First-principles data

Crystal & Case & Functional & Remark & Result \\
\hline
α-cristobalite SiO2(101) with 4.9 single silanols per nm² & etch step (*O)3SiCl + Cl2(g) → (*O)2SiCl2 + *OCl (Cl2 breaking the Si-O back bond), 1.63 nm² cell & rev-vdW-DF2//r2SCAN+rVV10 & r2SCAN+rVV10 missed its lab check on barriers; a lower path may exist & activation barrier relative to the adsorbed reactants 2.73 eV; relative TS energy (separated reactants = 0) 2.37 eV; reverse activation barrier 0.40 eV; overall activation energy (maximum energy increase from any state to any subsequent state) 2.73 eV \\
bare surface of noncrystalline InGaZnO4 & etch step CF3I(g) → CF3 (on 1 O) + I (on 2 Zn) (CF3I breaking its C-I bond), cell area 1.16 nm² & rev-vdW-DF2//r2SCAN+rVV10 & not checked against measurements; one patch of a glass that a learned potential made & activation barrier relative to the adsorbed reactants 1.56 eV; relative TS energy (separated reactants = 0) 0.64 eV; reverse activation barrier 3.24 eV \\
H-passivated Si(110) with a single H bonded to every outermost Si atom & reaction Si2H6 → SiH2(SiH3)* + H* (opening one of the surface's Si-Si bonds), surface cell area 1.25 nm² & r2SCAN+rVV10 & this method missed its lab check on barriers & activation energy from the adsorbed state 2.51 eV; E_TS − E(separated reactants) 2.28 eV \\
CaMgSi2O6 in the amorphous state & reaction Ca-O + H2O → Ca-OH + H-O of one molecule with one Ca-O bond, one typical reaction site, bond length 2.27 Å, first shell of the attacked Ca: 6 O, of the leaving O: 1 Si and 2 Ca at 117° and 135° to the bond & r2SCAN on r2SCAN+rVV10 geometries & barely checked against measurements; a learned potential made the glass; other bonds change too; probably about 0.2 eV too low, to judge by coupled cluster on molecules; the search is unsure in glasses with a metal; includes the molecule's move from another atom, where it may react more easily; the attacked bond doesn't fully break & activation energy E_a from the lowest-energy pre-reaction state at the bond 1.94 eV \\
hydroxylated wurtzite ZnO(0001), with 5.6 bridging OH per nm² & reaction O-ZnEt* + O3 → O-Zn(CH2CH2-OOOH)* (oxidant's insertion; following O-H* + ZnEt2 → O-ZnEt* + C2H6; the grafted Zn is bonded to one O and one OH of the surface), 1.08 nm² cell & rev-vdW-DF2//r2SCAN+rVV10 & not checked against measurements; a higher saddle may lie on the way; a spin crossing wasn't calculated; an electron probably moves on adsorption; its electronic state is in doubt; one determinant describes ozone poorly; the polar slab has an unscreened field; the surface has already gained unpaired spins & activation barrier relative to the adsorbed state 0.84 eV \\
hydrogen-terminated germanium (110) with one Ge-H bond per top-layer atom & etch step (*Ge)(*GeH)2GeH + H2O(g) → (*Ge)(*GeH)2Ge(OH) + H2(g) (H2O replacing H), cell area 1.36 nm² & HSE06-D3(BJ)//r2SCAN+rVV10 with a CCSD(T) cluster correction & r2SCAN+rVV10 missed its lab check on barriers & activation barrier relative to the adsorbed reactants 2.13 eV; relative TS energy (separated reactants = 0) 2.01 eV; reverse activation energy relative to the adsorbed products 2.02 eV; overall activation energy (maximum energy rise from any state to any later state, desorption included) 2.13 eV \\
H-terminated Si0.5Ge0.5(100)-(2×1) with one H per dimer atom & etch step (*Ge)(*GeH)(*Si)Si(OH) + H2O(g) + H2O(g) → (*GeH)(*Si)Si(OH)2 + *GeH + H2O(g) (H2O breaking the Si-Ge back bond, with a second H2O as the proton's relay), silicon atom with starting bonds of 1.66 Å to oxygen, 2.36 Å to silicon and 2.40 and 2.47 Å to germanium, losing the 2.40 Å bond, 1.22 nm² simulation cell & rev-vdW-DF2//r2SCAN+rVV10 & r2SCAN+rVV10 missed its lab check on barriers; one random arrangement of the alloy & activation barrier relative to the adsorbed reactants 1.47 eV; relative TS energy (separated reactants = 0) 0.57 eV; reverse activation energy relative to the adsorbed products 1.04 eV \\
amorphous MoO3 slab with a surface OH density of 4.1 per nm², modeling the native oxide on molybdenum & reaction MoOF4 → MoOF3* + F*, surface cell area 1.46 nm² & r2SCAN+rVV10 & this method missed its lab check on barriers; from a constrained structure, not a true saddle; one patch of a glass that a learned potential made & activation energy from the adsorbed state 1.21 eV; E_TS − E(separated reactants) 0.15 eV \\
AlN(0001), with NH2 on three in four of the top Al atoms and NH3 on the rest, carrying the product of Ru(tmm)(CO)3 → Ru(tmm)(CO)2* + CO & reaction Ru(tmm)(CO)2* + H2 → RuH(CO)2(tmm·H)* (and then RuC6H8O2 leaves to the gas), surface cell area 1.00 nm² & HSE06-D3(BJ)//r2SCAN+rVV10 & not checked against measurements; the polar slab has an unscreened field; the precursor's own reaction is doubtful; the saddle may be that of another motion & activation energy from the adsorbed state 0.83 eV; E_TS − E(separated reactants) 0.74 eV \\
fluorinated monoclinic HfO2(-111), with 18.3 F per nm² & etch step *HfF5 + *O + HF(g) + HF(g) → *HfF5-F + *O-H + HF(g) (HF splitting its H-F bond over HfF5 and O, with a second HF as the proton's relay), 1.31 nm² cell & RPBE//r2SCAN+rVV10 & not checked against measurements; other bonds change too; the barrier may be largely the molecule's release from another site; the surface is metastable, as it has a lower form & activation barrier relative to the adsorbed state 1.02 eV; transition-state energy vs. reactants at infinite separation 0.97 eV; overall energy barrier, desorption included (largest energy rise from any state to any later state) 1.27 eV \\
amorphous WO3 with 4.1 OH per nm² (a model of tungsten's native oxide) & reaction O-H* + RuO4 → O* and (RuO4·H)*, 1.46 nm² cell & HSE06-D3(BJ)//r2SCAN+rVV10 & r2SCAN+rVV10 missed its lab check on barriers; one patch of a glass that a learned potential made & activation energy from the adsorbed state 1.24 eV; E_TS − E(separated reactants) 0.66 eV \\
amorphous Al2O3 with 7.2 OH per nm² & reaction O-H* + WF6 → O-WF5* + HF, 1.11 nm² cell & r2SCAN+rVV10 & this method missed its lab check on barriers; a higher saddle may lie on the way; includes a surface proton's move; one patch of a glass that a learned potential made; other bonds change too; the slab has a lower form & activation energy from the adsorbed state 1.24 eV \\